Calculated properties

A complex of a substitutional zinc impurity and the vacancy (Zn<sub>Si</sub>–Vac<sub>Si</sub>) in silicon-I (net spin 0 μB at charge 0 and 1 μB at charge -1) was studied in DD-r²SCAN (remark: it has rearranged away from the named sites), where its configuration-coordinate difference ΔQ between the q = 0 and q = -1 equilibrium geometries equals 0.83 amu^½ Å and its largest atom displacement on changing charge state, 0/-1 equals 0.04 Å.
Within PBEsol ΔSCF on r²SCAN+rVV10 geometries, a C atom (in C6H18HfMgN3O; bonded to 3 H and N; one of 6 alike) of the adsorbed product of the step Mg-O-H* + Hf(NMe2)4 → Mg-O-Hf(NMe2)3* + HNMe2 (earlier: MgCp2 binds at O-H and loses Cp as CpH, then H2O replaces the grafted group's Cp with OH, releasing CpH) on α-cristobalite SiO<sub>2</sub>(101) surface with 4.9 single silanol groups per nm² (coverage 0.61 per nm²) (remark: its lab check passed, but had no case like this; the product may have lower forms) is found to have a C 1s core ionization energy (relative to the vacuum level of the surface with no adsorbate, calibrated using one experimental peak) of 291.39 eV.
Within rev-vdW-DF2, N-adsorbed γ-TiAl(110), Al-terminated (1.37 nm² cell) (remark: the surface itself rearranges; may be far too high, as forms that rebuild the surface were set aside) is found to have a WF at 14.6 per nm² of 3.92 eV.
Within rev-vdW-DF2 with spin-orbit coupling, a 3R-like WSi<sub>2</sub>N<sub>4</sub> homobilayer with the stacking sequence AbBcBbA BcCaCcB (sites lettered from the bottom, anions in capitals, doped by two symmetric gates, carriers at 300 K, atoms held fixed) (remark: not checked against measurements) is found to have a layer-resolved hole fraction (layer 1 from the bottom, n<sub>h</sub> = 3×10¹³ cm⁻²) of 0.60, a layer-resolved hole fraction (layer 2 from the bottom, n<sub>h</sub> = 3×10¹³ cm⁻²) of 0.40, a layer-resolved hole fraction (layer 1 from the bottom, n<sub>h</sub> = 1×10¹³ cm⁻²) of 0.74, a layer-resolved hole fraction (layer 2 from the bottom, n<sub>h</sub> = 1×10¹³ cm⁻²) of 0.26, a layer-resolved hole fraction (layer 1 from the bottom, n<sub>h</sub> = 0.3×10¹³ cm⁻²) of 0.87 and a layer-resolved hole fraction (layer 2 from the bottom, n<sub>h</sub> = 0.3×10¹³ cm⁻²) of 0.13.